Task: estimate the rev-vdW-DF2 result for the reaction CF3CO* → CF2CO* + F* on Rh(100) (remark: this method missed its lab check).
Answer: reaction barrier measured from the adsorbed reactant 1.12 eV

Task: estimate the optB88-vdW//rev-vdW-DF2 result for the reaction CC(O)CCO* → CC(C)O* + CO* on Ir(100) (remark: the same calculation in rev-vdW-DF2 missed its lab check).
Answer: reaction barrier measured from the adsorbed reactant 0.40 eV

Q: What does RPBE//rev-vdW-DF2 give for the reaction (CH3)2NNH2* → CH3N(CH2)NH2* + H* on Ru(0001) precovered with 5.9 Cl per nm² (1.02 nm² cell)?
A: The reaction barrier measured from the adsorbed reactant is 0.97 eV and the coverage-induced shift of the transition-state energy from its clean-surface value, both relative to the gas phase is 0.51 eV.